compound & system & method & remark & s contribution to the local spin moment in the PAW sphere [electrons] \\
\hline
InGaZnO$_4$ (amorphous) & H atom (neighbours Zn at 1.65 Å (which has 3 O), Zn at 1.82 Å (3 O); nearest O at 2.68 and 2.74 Å) at an O vacancy holding one H (charge 0; as H on metal; the missing O was bonded to 1 In and 3 Zn; nearest metals Zn at 1.7 Å, Zn at 1.9 Å, Zn at 2.6 Å, In at 2.7 Å and Ga at 3.2 Å) & HSE06 on r2SCAN geometries & a learned potential made the glass; this form is never the stable one in HSE06 & 0.001 \\